First-principles data

Compound	Space group	Functional	Ga EFG Vzz [10²¹ V/m²]	Asymmetry parameter of the electric field gradient at the gallium site	⁶⁹Ga NQR frequency [MHz]	Nuclear quadrupole coupling constant (NQCC) of gallium-69 [MHz]
hexagonal GaZnLiCs3Sb3	P-6	r2SCAN	14.99	0.00	30.99	61.97
orthorhombic Ga4Zn3CuBa16N16	Imm2	r2SCAN	-21.66	0.50	46.62	89.56